Task: estimate the PBE result for AuCo<sub>3</sub>Sn<sub>4</sub> intermetallic (space group P2/m, monoclinic).
Answer: volume 19.0 Å³ per atom